| compound | symmetry | system | functional | remark | electron work function [eV] |
|---|---|---|---|---|---|
| monoclinic CrTi$_2$Te$_4$(110) surface | C2/m | thickness t = 10.8 Å | DFT-LDA | - | 4.77 |
| hexagonal TiRuP(10-10) surface | P-62m | thickness t = 16.1 Å | HSE | - | 3.87 |
| tetragonal HfTiMnRh(110) surface | P4mm | thickness t = 6.5 Å | GGA-PBEsol | - | 4.35 |
| rhombohedral BaRhPt$_2$Ga$_4$(10-10) surface | R-3m | thickness t = 3.7 Å | r²SCAN | - | 3.81 |
| Fe5C2 | C2/c | (001) surface, 12.2 Å film | HSE | doubtful | 4.17 |
| SrAuGa2Sn | Imm2 | (100) surface, 6.5 Å film | GGA-PBEsol | - | 3.92 |
| NpAl4 | Imma | (100) surface, 6.6 Å film | SOGGA | not the ground state; doubtful | 3.69 |
| orthorhombic ZrPd$_2$Cu(001) surface | Pmmn | thickness t = 9.7 Å | r²SCAN+rVV10 | - | 3.87 |